Relaxed structures from a DFT study of Co substituting for Ni at the Σ7 (321)[-111] symmetric tilt grain boundary in CsCl-type NiAl

They can include metastable forms and reference structures, such as a clean host or a free molecule. Learned potentials proposed many of the starting structures, and made any amorphous part.

A periodic cell (Al102CoNi101, net moment 1.2 μB), relaxed in r2SCAN with the first 30 atoms held:
204
Lattice="8.267 -6.1864 0 6.6136 6.1864 0 0 0 26.4882" pbc="T T T"
Ni 4.889 -1.065 0.619
Ni 9.85 -1.065 0.619
Al 2.415 -1.02 0.623
Al 7.375 -1.02 0.623
Al 12.336 -1.02 0.623
Ni 6.543 5.121 0.619
Al 7.396 -4.945 1.087
Al 4.09 1.241 1.087
Al 9.05 1.241 1.087
Ni 1.607 1.285 1.193
Ni 6.567 1.285 1.193
Ni 11.527 1.285 1.193
Al 2.444 1.019 24.663
Al 7.404 1.019 24.663
Al 12.364 1.019 24.663
Ni 3.351 -1.249 24.97
Al 5.839 -1.201 24.968
Ni 8.311 -1.249 24.97
Al 10.8 -1.201 24.968
Ni 13.272 -1.249 24.97
Al 7.493 4.985 24.968
Ni 8.145 -5.233 25.117
Ni 4.839 0.953 25.117
Ni 9.799 0.953 25.117
Ni 6.596 -3.211 26.038
Al 9.125 -3.242 26.006
Al 5.818 2.944 26.006
Al 10.779 2.944 26.006
Ni 3.29 2.975 26.038
Ni 8.25 2.975 26.038
Ni 6.431 -2.782 2.07
Ni 11.391 -2.782 2.07
Al 3.995 -2.744 2.138
Al 8.955 -2.744 2.138
Al 5.648 3.443 2.138
Ni 8.084 3.405 2.07
Al 0.766 -0.502 2.797
Ni 3.262 -0.469 2.776
Al 5.726 -0.502 2.797
Ni 8.222 -0.469 2.776
Al 10.687 -0.502 2.797
Ni 13.183 -0.469 2.776
Ni 8.142 -4.512 3.528
Ni 4.836 1.674 3.528
Ni 9.796 1.674 3.528
Al 2.367 1.674 3.557
Al 7.328 1.674 3.557
Al 12.288 1.673 3.557
Al 7.34 -2.286 4.319
Al 12.301 -2.286 4.319
Al 8.994 3.9 4.319
Ni 4.875 -2.293 4.362
Ni 9.835 -2.293 4.362
Ni 6.528 3.894 4.362
Ni 1.57 -0.079 5.072
Al 4.048 -0.078 5.092
Ni 6.53 -0.079 5.073
Al 9.008 -0.078 5.092
Ni 11.49 -0.08 5.073
Al 13.968 -0.078 5.092
Ni 6.521 -4.057 5.86
Al 8.998 -4.069 5.861
Ni 3.215 2.13 5.86
Al 5.691 2.117 5.861
Ni 8.175 2.13 5.859
Al 10.651 2.117 5.861
Ni 3.241 -1.864 6.609
Ni 8.201 -1.863 6.609
Al 5.713 -1.845 6.634
Al 10.673 -1.845 6.636
Ni 4.894 4.323 6.608
Al 7.367 4.341 6.634
Al 2.364 0.361 7.347
Al 7.324 0.361 7.347
Al 12.284 0.36 7.347
Ni 8.137 -5.838 7.4
Ni 4.831 0.349 7.401
Ni 9.79 0.349 7.399
Al 7.35 -3.618 8.146
Al 4.044 2.568 8.147
Al 9.004 2.568 8.146
Ni 4.871 -3.58 8.19
Ni 9.83 -3.58 8.191
Ni 6.524 2.607 8.193
Ni 6.605 -1.418 8.909
Ni 11.565 -1.417 8.914
Ni 8.259 4.767 8.908
Al 4.083 -1.386 8.967
Al 9.044 -1.385 8.969
Al 5.735 4.801 8.966
Al 8.96 -5.45 9.632
Al 5.653 0.737 9.633
Al 10.612 0.738 9.632
Ni 3.115 0.792 9.598
Ni 8.075 0.793 9.597
Ni 13.034 0.794 9.597
Ni 8.219 -3.149 10.409
Ni 4.913 3.035 10.411
Ni 9.871 3.038 10.409
Al 5.734 -3.043 10.488
Al 10.696 -3.047 10.486
Al 7.387 3.147 10.491
Al 2.503 -1.01 11.417
Al 7.465 -1.009 11.415
Al 12.43 -1.01 11.418
Al 7.379 -4.977 11.72
Al 4.071 1.209 11.725
Al 9.031 1.214 11.724
Ni 1.6 1.261 11.724
Ni 6.562 1.262 11.724
Ni 11.518 1.262 11.724
Ni 5.073 -0.941 11.907
Ni 10.034 -0.94 11.887
Ni 6.727 5.248 11.926
Ni 6.622 -2.971 12.797
Ni 11.577 -2.967 12.795
Al 4.087 -2.935 12.763
Al 9.049 -2.933 12.758
Al 5.742 3.247 12.764
Ni 8.268 3.221 12.806
Ni 8.325 -5.105 13.865
Al 2.53 1.02 13.867
Al 7.497 1.023 13.866
Al 12.458 1.019 13.862
Ni 5.025 1.069 13.866
Ni 9.983 1.071 13.864
Al 5.822 -1.24 14.339
Al 10.779 -1.238 14.337
Ni 3.345 -1.277 14.449
Ni 8.304 -1.285 14.447
Ni 13.253 -1.297 14.443
Al 7.48 4.963 14.36
Ni 6.783 -3.405 15.318
Ni 3.471 2.767 15.325
Ni 8.443 2.782 15.322
Al 9.224 -3.437 15.385
Al 5.918 2.747 15.385
Al 10.877 2.748 15.382
Co 1.709 0.508 16.045
Al 4.189 0.503 16.047
Ni 6.653 0.473 16.021
Al 9.15 0.507 16.043
Ni 11.62 0.476 16.02
Al 14.119 0.502 16.042
Al 2.582 -1.659 16.801
Ni 5.082 -1.676 16.776
Al 7.546 -1.669 16.802
Ni 10.036 -1.664 16.778
Al 12.503 -1.669 16.803
Ni 6.734 4.517 16.781
Al 5.877 -3.898 17.565
Ni 8.347 -3.895 17.608
Al 2.572 2.294 17.574
Ni 5.047 2.31 17.612
Al 7.533 2.291 17.567
Ni 9.995 2.305 17.608
Al 0.906 0.084 18.34
Ni 3.381 0.088 18.322
Al 5.867 0.084 18.337
Ni 8.343 0.087 18.317
Al 10.824 0.088 18.338
Ni 13.298 0.086 18.319
Al 4.221 -2.11 19.106
Ni 6.704 -2.133 19.095
Al 9.18 -2.109 19.109
Ni 11.653 -2.121 19.105
Al 5.872 4.08 19.112
Ni 8.347 4.06 19.109
Al 7.503 -4.335 19.885
Ni 9.973 -4.314 19.868
Al 4.197 1.857 19.884
Ni 6.668 1.872 19.857
Al 9.157 1.852 19.883
Ni 11.628 1.872 19.855
Al 2.585 -0.352 20.596
Al 7.543 -0.354 20.591
Al 12.507 -0.351 20.595
Ni 5.069 -0.337 20.635
Ni 10.04 -0.341 20.646
Ni 6.736 5.847 20.646
Al 5.867 -2.556 21.39
Ni 8.35 -2.597 21.439
Al 10.828 -2.557 21.396
Ni 5.043 3.591 21.439
Al 7.52 3.627 21.396
Ni 10.001 3.589 21.436
Ni 6.612 -4.757 22.159
Al 9.131 -4.792 22.22
Ni 3.304 1.429 22.161
Al 5.826 1.394 22.212
Ni 8.266 1.426 22.157
Al 10.787 1.396 22.214
Ni 1.837 -0.781 22.846
Ni 6.797 -0.781 22.845
Ni 11.757 -0.78 22.845
Al 4.259 -0.728 22.876
Al 9.218 -0.726 22.879
Al 5.911 5.459 22.879
Al 7.479 -3.127 23.73
Ni 4.996 -3.028 23.657
Ni 9.956 -3.029 23.659
Al 4.174 3.058 23.731
Al 9.134 3.058 23.73
Ni 6.649 3.156 23.659

A periodic cell (Al102CoNi101, net moment 1.1 μB), relaxed in r2SCAN with the first 30 atoms held:
204
Lattice="8.267 -6.1864 0 6.6136 6.1864 0 0 0 26.4882" pbc="T T T"
Ni 4.889 -1.065 0.619
Ni 9.85 -1.065 0.619
Al 2.415 -1.02 0.623
Al 7.375 -1.02 0.623
Al 12.336 -1.02 0.623
Ni 6.543 5.121 0.619
Al 7.396 -4.945 1.087
Al 4.09 1.241 1.087
Al 9.05 1.241 1.087
Ni 1.607 1.285 1.193
Ni 6.567 1.285 1.193
Ni 11.527 1.285 1.193
Al 2.444 1.019 24.663
Al 7.404 1.019 24.663
Al 12.364 1.019 24.663
Ni 3.351 -1.249 24.97
Al 5.839 -1.201 24.968
Ni 8.311 -1.249 24.97
Al 10.8 -1.201 24.968
Ni 13.272 -1.249 24.97
Al 7.493 4.985 24.968
Ni 8.145 -5.233 25.117
Ni 4.839 0.953 25.117
Ni 9.799 0.953 25.117
Ni 6.596 -3.211 26.038
Al 9.125 -3.242 26.006
Al 5.818 2.944 26.006
Al 10.779 2.944 26.006
Ni 3.29 2.975 26.038
Ni 8.25 2.975 26.038
Ni 6.431 -2.783 2.067
Ni 11.391 -2.782 2.069
Al 3.995 -2.746 2.139
Al 8.955 -2.744 2.135
Al 5.651 3.441 2.139
Ni 8.086 3.405 2.073
Al 0.769 -0.503 2.798
Ni 3.263 -0.474 2.778
Al 5.728 -0.503 2.796
Ni 8.224 -0.469 2.776
Al 10.687 -0.501 2.797
Ni 13.184 -0.47 2.774
Ni 8.145 -4.514 3.524
Ni 4.836 1.671 3.526
Ni 9.798 1.675 3.533
Al 2.37 1.671 3.557
Al 7.331 1.673 3.561
Al 12.289 1.672 3.555
Al 7.344 -2.289 4.315
Al 12.302 -2.288 4.316
Al 8.998 3.896 4.327
Ni 4.884 -2.298 4.358
Ni 9.836 -2.292 4.356
Ni 6.531 3.895 4.364
Ni 1.575 -0.084 5.078
Al 4.049 -0.084 5.092
Ni 6.532 -0.089 5.072
Al 9.011 -0.077 5.095
Ni 11.494 -0.079 5.074
Al 13.97 -0.079 5.084
Al 5.691 2.11 5.848
Ni 6.523 -4.057 5.855
Al 9.002 -4.072 5.853
Ni 3.218 2.125 5.861
Ni 8.17 2.133 5.877
Al 10.652 2.118 5.868
Ni 3.242 -1.857 6.621
Al 5.715 -1.853 6.639
Ni 8.204 -1.872 6.605
Al 10.677 -1.848 6.623
Ni 4.903 4.325 6.602
Al 7.378 4.346 6.65
Al 7.333 0.346 7.345
Ni 8.132 -5.834 7.377
Ni 4.836 0.337 7.397
Ni 9.806 0.337 7.409
Al 2.367 0.356 7.355
Al 12.291 0.363 7.35
Al 7.351 -3.621 8.15
Al 4.054 2.57 8.143
Ni 4.877 -3.579 8.203
Ni 9.835 -3.579 8.175
Ni 6.523 2.581 8.15
Al 9.012 2.568 8.153
Ni 6.606 -1.421 8.92
Ni 11.56 -1.422 8.889
Al 4.096 -1.384 8.985
Al 9.048 -1.4 8.967
Al 5.754 4.785 8.956
Ni 8.278 4.784 8.981
Al 8.965 -5.418 9.594
Al 10.623 0.73 9.638
Ni 3.139 0.818 9.6
Al 5.664 0.75 9.634
Ni 8.087 0.759 9.595
Ni 13.052 0.768 9.614
Ni 8.227 -3.153 10.423
Co 4.918 3.043 10.406
Al 7.403 3.043 10.427
Ni 9.887 3.027 10.42
Al 5.746 -3.058 10.498
Al 10.702 -3.06 10.489
Al 7.471 -1.017 11.436
Al 12.386 -1.022 11.37
Ni 6.677 5.177 11.382
Al 2.527 -1.022 11.454
Al 7.386 -5 11.741
Ni 1.576 1.216 11.717
Al 4.083 1.217 11.726
Al 9.036 1.202 11.73
Ni 11.527 1.246 11.736
Ni 6.559 1.251 11.741
Ni 5.073 -0.95 11.905
Ni 10.024 -0.949 11.924
Al 5.762 3.309 12.723
Al 4.088 -2.952 12.767
Ni 6.627 -2.979 12.809
Al 9.065 -2.955 12.765
Ni 11.61 -2.956 12.797
Ni 8.253 3.229 12.769
Ni 8.323 -5.094 13.885
Al 2.535 1.043 13.863
Al 7.499 1.023 13.866
Al 12.454 1.022 13.883
Ni 5.021 1.083 13.866
Ni 9.988 1.057 13.873
Al 5.814 -1.233 14.337
Al 10.783 -1.244 14.347
Al 7.458 4.969 14.3
Ni 3.324 -1.28 14.409
Ni 8.301 -1.287 14.443
Ni 13.263 -1.277 14.495
Ni 6.778 -3.391 15.333
Ni 3.472 2.786 15.327
Ni 8.438 2.794 15.297
Al 9.217 -3.427 15.396
Al 5.913 2.761 15.362
Al 10.872 2.751 15.384
Ni 1.684 0.482 16.014
Al 4.179 0.506 16.033
Ni 6.644 0.485 16.018
Al 9.139 0.512 16.043
Ni 11.604 0.479 16.039
Al 14.101 0.513 16.053
Al 2.576 -1.663 16.79
Ni 5.068 -1.665 16.774
Al 7.537 -1.658 16.808
Ni 10.03 -1.663 16.784
Al 12.497 -1.668 16.82
Ni 6.726 4.52 16.771
Al 5.868 -3.887 17.573
Ni 8.334 -3.88 17.616
Al 2.564 2.295 17.569
Ni 5.034 2.299 17.601
Al 7.525 2.299 17.555
Ni 9.99 2.305 17.607
Al 0.899 0.089 18.334
Ni 3.377 0.087 18.311
Al 5.858 0.088 18.336
Ni 8.335 0.095 18.318
Al 10.816 0.091 18.347
Ni 13.292 0.094 18.323
Al 4.213 -2.105 19.106
Ni 6.691 -2.118 19.111
Al 9.173 -2.103 19.111
Ni 11.648 -2.119 19.111
Al 5.867 4.08 19.104
Ni 8.343 4.068 19.096
Ni 6.663 1.876 19.849
Al 7.499 -4.329 19.887
Ni 9.97 -4.312 19.854
Al 4.193 1.855 19.878
Al 9.152 1.859 19.881
Ni 11.624 1.876 19.862
Al 2.583 -0.35 20.589
Ni 5.077 -0.339 20.646
Al 7.543 -0.346 20.594
Al 12.503 -0.349 20.597
Ni 6.73 5.848 20.643
Ni 10.035 -0.336 20.651
Al 5.865 -2.555 21.397
Ni 8.346 -2.593 21.44
Al 10.824 -2.557 21.395
Ni 5.04 3.592 21.435
Al 7.518 3.63 21.389
Ni 10 3.592 21.437
Ni 6.611 -4.757 22.161
Al 9.132 -4.79 22.214
Ni 3.304 1.428 22.155
Al 5.825 1.398 22.211
Ni 8.265 1.431 22.157
Al 10.784 1.398 22.217
Ni 1.836 -0.781 22.843
Ni 6.796 -0.777 22.845
Ni 11.756 -0.78 22.846
Al 4.257 -0.724 22.879
Al 9.217 -0.724 22.881
Al 5.911 5.46 22.877
Al 7.479 -3.127 23.731
Ni 4.994 -3.029 23.66
Ni 9.955 -3.029 23.659
Al 4.173 3.058 23.729
Al 9.132 3.06 23.73
Ni 6.649 3.158 23.657

A periodic cell (Al102CoNi101, net moment 1.4 μB), relaxed in r2SCAN with the first 30 atoms held:
204
Lattice="8.267 -6.1864 0 6.6136 6.1864 0 0 0 26.4882" pbc="T T T"
Ni 4.889 -1.065 0.619
Ni 9.85 -1.065 0.619
Al 2.415 -1.02 0.623
Al 7.375 -1.02 0.623
Al 12.336 -1.02 0.623
Ni 6.543 5.121 0.619
Al 7.396 -4.945 1.087
Al 4.09 1.241 1.087
Al 9.05 1.241 1.087
Ni 1.607 1.285 1.193
Ni 6.567 1.285 1.193
Ni 11.527 1.285 1.193
Al 2.444 1.019 24.663
Al 7.404 1.019 24.663
Al 12.364 1.019 24.663
Ni 3.351 -1.249 24.97
Al 5.839 -1.201 24.968
Ni 8.311 -1.249 24.97
Al 10.8 -1.201 24.968
Ni 13.272 -1.249 24.97
Al 7.493 4.985 24.968
Ni 8.145 -5.233 25.117
Ni 4.839 0.953 25.117
Ni 9.799 0.953 25.117
Ni 6.596 -3.211 26.038
Al 9.125 -3.242 26.006
Al 5.818 2.944 26.006
Al 10.779 2.944 26.006
Ni 3.29 2.975 26.038
Ni 8.25 2.975 26.038
Ni 6.431 -2.782 2.07
Ni 11.391 -2.782 2.071
Al 3.995 -2.744 2.138
Al 8.955 -2.744 2.138
Al 5.649 3.443 2.138
Ni 8.085 3.405 2.071
Al 0.766 -0.502 2.797
Ni 3.262 -0.469 2.776
Al 5.727 -0.502 2.797
Ni 8.223 -0.469 2.776
Al 10.687 -0.502 2.797
Ni 13.183 -0.469 2.776
Ni 8.143 -4.512 3.528
Ni 4.836 1.674 3.528
Ni 9.797 1.674 3.528
Al 2.368 1.673 3.557
Al 7.328 1.674 3.557
Al 12.288 1.674 3.557
Al 7.341 -2.286 4.318
Al 12.301 -2.286 4.319
Al 8.995 3.9 4.319
Ni 4.876 -2.293 4.362
Ni 9.836 -2.293 4.361
Ni 6.529 3.894 4.363
Ni 1.571 -0.08 5.073
Al 4.048 -0.079 5.092
Ni 6.531 -0.08 5.072
Al 9.009 -0.078 5.092
Ni 11.491 -0.079 5.072
Al 13.969 -0.078 5.092
Ni 6.522 -4.056 5.859
Al 8.999 -4.07 5.86
Ni 3.215 2.13 5.86
Al 5.692 2.117 5.861
Ni 8.176 2.13 5.861
Al 10.652 2.117 5.861
Ni 3.243 -1.863 6.61
Ni 8.203 -1.864 6.607
Al 5.715 -1.845 6.635
Al 10.675 -1.845 6.634
Ni 4.896 4.323 6.609
Al 7.368 4.341 6.636
Al 2.365 0.361 7.348
Al 7.325 0.36 7.347
Al 12.286 0.361 7.346
Ni 8.139 -5.837 7.399
Ni 4.832 0.349 7.4
Ni 9.792 0.349 7.399
Al 7.352 -3.618 8.145
Al 4.045 2.568 8.147
Al 9.005 2.568 8.148
Ni 4.872 -3.579 8.19
Ni 9.832 -3.579 8.19
Ni 6.525 2.606 8.191
Ni 6.606 -1.418 8.912
Ni 11.568 -1.418 8.909
Ni 8.26 4.769 8.913
Al 4.085 -1.385 8.969
Al 9.045 -1.386 8.967
Al 5.739 4.801 8.968
Al 8.962 -5.448 9.632
Al 5.654 0.738 9.632
Al 10.615 0.736 9.632
Ni 3.117 0.793 9.598
Ni 8.076 0.791 9.598
Ni 13.038 0.793 9.595
Ni 8.219 -3.151 10.409
Ni 4.915 3.037 10.41
Ni 9.875 3.038 10.412
Al 5.738 -3.045 10.486
Al 10.695 -3.041 10.489
Al 7.391 3.14 10.487
Al 2.508 -1.01 11.419
Al 7.472 -1.01 11.423
Al 12.428 -1.009 11.415
Al 7.381 -4.976 11.722
Al 4.072 1.212 11.723
Al 9.035 1.21 11.721
Ni 1.602 1.261 11.724
Ni 6.56 1.26 11.725
Ni 11.523 1.262 11.723
Ni 5.072 -0.941 11.889
Ni 10.04 -0.936 11.923
Ni 6.728 5.244 11.893
Ni 6.62 -2.968 12.796
Ni 11.58 -2.966 12.8
Al 4.091 -2.937 12.761
Al 9.05 -2.938 12.761
Ni 8.272 3.216 12.797
Al 5.744 3.251 12.761
Ni 8.331 -5.119 13.864
Al 2.537 1.021 13.864
Al 7.499 1.013 13.862
Al 12.456 1.016 13.86
Ni 5.019 1.078 13.866
Ni 9.985 1.071 13.863
Al 5.823 -1.238 14.335
Al 7.477 4.944 14.338
Ni 3.345 -1.286 14.442
Ni 13.268 -1.284 14.444
Al 10.78 -1.246 14.361
Ni 8.306 -1.295 14.456
Ni 6.777 -3.419 15.321
Ni 3.483 2.78 15.323
Ni 8.444 2.772 15.32
Al 9.224 -3.445 15.386
Al 5.921 2.747 15.383
Al 10.878 2.747 15.382
Ni 1.696 0.465 16.019
Al 4.19 0.499 16.042
Ni 6.655 0.474 16.019
Al 9.155 0.494 16.043
Ni 11.621 0.479 16.023
Al 14.114 0.499 16.042
Al 2.588 -1.674 16.802
Ni 5.082 -1.673 16.775
Al 7.547 -1.676 16.804
Co 10.036 -1.684 16.794
Al 12.506 -1.669 16.808
Ni 6.733 4.511 16.776
Al 5.88 -3.894 17.571
Ni 8.351 -3.888 17.612
Al 2.574 2.288 17.569
Ni 5.043 2.291 17.608
Al 7.536 2.287 17.565
Ni 10.001 2.296 17.609
Al 0.912 0.08 18.338
Ni 3.385 0.084 18.317
Al 5.868 0.079 18.337
Ni 8.351 0.078 18.316
Al 10.832 0.079 18.337
Ni 13.321 0.098 18.319
Al 4.221 -2.112 19.107
Ni 6.694 -2.126 19.11
Al 9.183 -2.114 19.11
Ni 11.655 -2.127 19.106
Al 5.876 4.074 19.105
Ni 8.352 4.06 19.104
Ni 6.678 1.861 19.845
Al 7.506 -4.334 19.887
Ni 9.976 -4.326 19.866
Al 4.201 1.847 19.882
Al 9.16 1.85 19.883
Ni 11.629 1.867 19.856
Al 2.59 -0.358 20.594
Al 7.55 -0.355 20.595
Al 12.511 -0.352 20.592
Ni 5.084 -0.347 20.646
Ni 6.738 5.845 20.645
Ni 10.044 -0.342 20.652
Al 5.869 -2.562 21.396
Ni 8.352 -2.599 21.437
Al 10.827 -2.562 21.396
Ni 5.033 3.59 21.423
Al 7.518 3.623 21.39
Ni 10.003 3.587 21.437
Ni 6.614 -4.762 22.162
Al 9.132 -4.795 22.221
Ni 3.305 1.425 22.159
Al 5.827 1.397 22.209
Ni 8.268 1.426 22.159
Al 10.787 1.395 22.216
Ni 1.837 -0.785 22.843
Ni 6.797 -0.78 22.845
Ni 11.755 -0.779 22.845
Al 4.259 -0.727 22.878
Al 9.218 -0.728 22.88
Al 5.911 5.453 22.875
Al 7.48 -3.128 23.73
Ni 4.995 -3.03 23.66
Ni 9.956 -3.03 23.659
Al 4.175 3.059 23.727
Al 9.132 3.059 23.73
Ni 6.648 3.157 23.656

A periodic cell (Al102CoNi101, net moment 1 μB), relaxed in r2SCAN with the first 30 atoms held:
204
Lattice="8.267 -6.1864 0 6.6136 6.1864 0 0 0 26.4882" pbc="T T T"
Ni 4.889 -1.065 0.619
Ni 9.85 -1.065 0.619
Al 2.415 -1.02 0.623
Al 7.375 -1.02 0.623
Al 12.336 -1.02 0.623
Ni 6.543 5.121 0.619
Al 7.396 -4.945 1.087
Al 4.09 1.241 1.087
Al 9.05 1.241 1.087
Ni 1.607 1.285 1.193
Ni 6.567 1.285 1.193
Ni 11.527 1.285 1.193
Al 2.444 1.019 24.663
Al 7.404 1.019 24.663
Al 12.364 1.019 24.663
Ni 3.351 -1.249 24.97
Al 5.839 -1.201 24.968
Ni 8.311 -1.249 24.97
Al 10.8 -1.201 24.968
Ni 13.272 -1.249 24.97
Al 7.493 4.985 24.968
Ni 8.145 -5.233 25.117
Ni 4.839 0.953 25.117
Ni 9.799 0.953 25.117
Ni 6.596 -3.211 26.038
Al 9.125 -3.242 26.006
Al 5.818 2.944 26.006
Al 10.779 2.944 26.006
Ni 3.29 2.975 26.038
Ni 8.25 2.975 26.038
Ni 6.431 -2.782 2.072
Ni 11.391 -2.782 2.071
Al 3.995 -2.745 2.138
Al 8.955 -2.745 2.139
Al 5.648 3.442 2.138
Ni 8.084 3.404 2.07
Al 0.767 -0.503 2.797
Ni 3.263 -0.47 2.776
Al 5.727 -0.503 2.798
Ni 8.223 -0.471 2.777
Al 10.687 -0.504 2.799
Ni 13.183 -0.471 2.777
Ni 8.143 -4.514 3.53
Ni 4.837 1.673 3.529
Ni 9.797 1.672 3.528
Al 2.368 1.672 3.558
Al 7.329 1.672 3.558
Al 12.289 1.671 3.559
Al 7.342 -2.289 4.322
Al 12.302 -2.289 4.321
Al 8.995 3.898 4.319
Ni 4.876 -2.295 4.363
Ni 9.836 -2.296 4.365
Ni 6.531 3.891 4.361
Ni 1.571 -0.083 5.074
Al 4.049 -0.08 5.092
Ni 6.531 -0.082 5.074
Al 9.009 -0.081 5.093
Ni 11.492 -0.084 5.077
Al 13.969 -0.081 5.094
Ni 6.523 -4.06 5.864
Al 8.999 -4.073 5.865
Ni 3.216 2.128 5.863
Al 5.692 2.115 5.862
Ni 8.176 2.128 5.861
Al 10.652 2.114 5.862
Ni 3.243 -1.866 6.609
Ni 8.203 -1.867 6.614
Al 5.715 -1.848 6.637
Al 10.674 -1.849 6.641
Ni 4.895 4.32 6.611
Al 7.367 4.338 6.637
Al 2.364 0.357 7.348
Al 7.325 0.358 7.349
Ni 8.138 -5.843 7.404
Ni 4.831 0.346 7.4
Ni 9.791 0.345 7.4
Al 12.285 0.355 7.352
Al 9.003 2.564 8.149
Ni 4.872 -3.584 8.19
Al 7.352 -3.625 8.153
Ni 9.833 -3.583 8.199
Al 4.044 2.566 8.151
Ni 6.518 2.606 8.193
Ni 6.605 -1.422 8.912
Ni 11.561 -1.422 8.922
Ni 8.259 4.766 8.912
Al 4.087 -1.391 8.969
Al 9.047 -1.39 8.975
Al 5.737 4.797 8.975
Al 8.961 -5.453 9.636
Al 5.655 0.735 9.631
Al 10.613 0.737 9.632
Ni 3.118 0.783 9.596
Ni 8.077 0.783 9.599
Ni 13.033 0.779 9.604
Ni 8.224 -3.148 10.416
Ni 4.914 3.037 10.418
Ni 9.878 3.036 10.412
Al 5.74 -3.057 10.485
Al 10.704 -3.058 10.5
Al 7.394 3.128 10.482
Al 2.511 -1.017 11.415
Al 7.465 -1.012 11.418
Al 12.426 -1.023 11.451
Al 7.382 -4.979 11.724
Ni 1.602 1.249 11.729
Al 4.074 1.203 11.723
Al 9.034 1.21 11.725
Ni 6.562 1.253 11.725
Ni 11.521 1.252 11.727
Ni 10.025 -0.953 11.832
Ni 5.07 -0.952 11.872
Ni 6.732 5.239 11.854
Ni 6.628 -2.968 12.795
Co 11.589 -2.995 12.833
Al 4.094 -2.939 12.761
Al 9.063 -2.936 12.757
Al 5.754 3.249 12.755
Ni 8.273 3.219 12.794
Ni 8.328 -5.112 13.866
Al 2.539 1.021 13.868
Al 7.498 1.027 13.866
Al 12.459 1.032 13.869
Ni 5.024 1.079 13.866
Ni 9.983 1.077 13.866
Al 5.82 -1.234 14.329
Al 10.78 -1.222 14.321
Al 7.473 4.955 14.327
Ni 3.342 -1.283 14.442
Ni 8.303 -1.278 14.441
Ni 13.26 -1.281 14.429
Ni 6.795 -3.394 15.315
Ni 3.484 2.793 15.312
Ni 8.442 2.789 15.316
Al 9.237 -3.431 15.373
Al 5.917 2.756 15.378
Al 10.878 2.754 15.384
Ni 1.688 0.475 16.022
Al 4.185 0.51 16.041
Ni 6.646 0.481 16.016
Al 9.145 0.509 16.041
Ni 11.609 0.482 16.022
Al 14.105 0.509 16.04
Al 2.582 -1.664 16.802
Ni 5.078 -1.666 16.774
Al 7.545 -1.661 16.8
Ni 10.036 -1.664 16.777
Al 12.503 -1.661 16.799
Ni 6.727 4.521 16.77
Al 5.877 -3.889 17.563
Ni 8.344 -3.881 17.6
Al 2.569 2.297 17.563
Ni 5.032 2.306 17.602
Al 7.527 2.298 17.562
Ni 9.994 2.304 17.607
Al 0.9 0.088 18.336
Ni 3.377 0.092 18.316
Al 5.86 0.09 18.336
Ni 8.335 0.095 18.317
Al 10.82 0.09 18.337
Ni 13.298 0.094 18.315
Al 4.217 -2.104 19.105
Ni 6.693 -2.118 19.102
Al 9.176 -2.104 19.105
Ni 11.651 -2.117 19.102
Al 5.87 4.082 19.104
Ni 8.346 4.068 19.102
Al 7.503 -4.329 19.879
Ni 9.973 -4.311 19.851
Al 4.195 1.858 19.879
Ni 6.666 1.876 19.85
Al 9.155 1.857 19.881
Ni 11.627 1.876 19.853
Al 2.585 -0.349 20.591
Ni 5.078 -0.338 20.645
Al 7.545 -0.348 20.592
Ni 10.039 -0.338 20.647
Al 12.506 -0.348 20.591
Ni 6.732 5.848 20.645
Al 5.867 -2.555 21.392
Ni 8.349 -2.594 21.435
Al 10.827 -2.556 21.392
Ni 5.042 3.593 21.435
Al 7.52 3.63 21.392
Ni 10.002 3.592 21.436
Ni 6.613 -4.756 22.155
Al 9.133 -4.789 22.211
Ni 3.306 1.43 22.155
Al 5.827 1.398 22.211
Ni 8.267 1.43 22.157
Al 10.787 1.398 22.213
Ni 1.837 -0.779 22.844
Ni 6.797 -0.779 22.844
Ni 11.757 -0.779 22.844
Al 4.258 -0.725 22.878
Al 9.218 -0.725 22.878
Al 5.912 5.462 22.878
Al 7.48 -3.127 23.729
Ni 4.996 -3.028 23.658
Ni 9.956 -3.029 23.657
Al 4.174 3.059 23.729
Al 9.134 3.059 23.729
Ni 6.649 3.158 23.658
